Computed values

[r2SCAN meta-GGA] N₃SiTi₄ (P6₃/mmc, #194), anion: N: hydrolysis energy (forming NH₃) = -1.24 eV per H₂O